First-principles data

WC run on tetragonal Cu2GaTiS4 (space group I-4, #82), using the Cu2GaAlS4 cell parameters finished: net spin moment = 0.12 μ_B/atom